{"formula": "Ge2 Ni3 Pd3 Si1 (10-10)", "sg": "No. 189", "case": "10.7 Å slab", "xc": "DFT (PBEsol)", "DOS within ~0.2 eV of EF [states/eV per atom]": 0.422}
{"formula": "La1 Pt3 Sb1", "sg": "No. 107", "xc": "PET-OMat-S (machine-learned potential)", "K0 [GPa]": 122}
{"formula": "YbRu2Si2", "sg": "I4/mmm", "case": "(100) surface, 4.1 Å film", "xc": "r2SCAN+rVV10", "remark": "doubtful: it includes the strain energy of another functional's geometry", "surface formation energy [J/m²]": 2.4}
{"formula": "Al4 Cu1 Ti2 (11-20)", "sg": "No. 160", "case": "7.0 Å slab", "xc": "HSE06 hybrid DFT", "DOS within ~0.2 eV of EF [states/eV per atom]": 0.490}
{"formula": "Ag1 Y3 Zn2 (101)", "sg": "No. 123", "case": "6.7 Å slab", "xc": "r2SCAN meta-GGA", "DOS within ~0.2 eV of EF [states/eV per atom]": 1.093}
{"formula": "FeAl3Si2", "sg": "Pbcn", "case": "Sb substituting for Si, 1 in 8", "xc": "DFT (PBEsol)", "energy of substitution [eV]": 0.8}
{"formula": "F1 Hf9 N5 Zr3", "sg": "No. 2", "case": "closely spaced impurity pair", "xc": "HSE06 hybrid DFT", "remark": "doubtful: it includes the strain energy of another functional's geometry", "E(pair) − E(isolated defects) [eV]": -0.057}
{"formula": "pyrochlore La2Ir2O7", "case": "nitrogen dopant on an oxygen site (N_O) (next to 4 La), 1-in-28 replacement", "xc": "r2SCAN meta-GGA", "lattice parameter a [Å]": 10.49, "mean dopant-site bond length (CN = 4) [Å]": 2.240, "change in cell volume per atom [%]": 0.118}